Simulation summary

| Formula | Space group | Functional | Remark | Total magnetic moment per atom [Bohr magnetons per atom] |
|---|---|---|---|---|
| Ca2La2NiO6(O2) | P21/c | r2SCAN | - | 0.00 |
| TaAgAu | P4/nmm | r2SCAN | the magnetic order is undecided | 0.16 |
| silver potassium carbonate | Ibca | r2SCAN | - | 0.00 |
| Hf8HgZn2C6Bi | P2_1/m | r2SCAN | - | 0.00 |
| NbZn2Mg2Li3S8 | P-4 | SCAN | - | 0.00 |
| intermetallic Hf3ZrTi5 | P-62m | r2SCAN | - | 0.02 |
| intermetallic V5Pd51In8 | I4mm | r2SCAN | the magnetic order is undecided | 0.03 |
| manganese iron antimonide Mn2Fe3Sb4 | C2/m | r2SCAN | - | 0.00 |
| ordered Hf1.5ZrTi0.5C2N | P2_1/m | PBEsol | - | 0.00 |
| NaSr7Ir4Ta4O24 | P1 | r2SCAN | the magnetic order is undecided | 0.02 |
| D022 hafnium trialuminide | - | r2SCAN | - | 0.00 |
| Sc35GeN32 | P4mm | r2SCAN | - | 0.00 |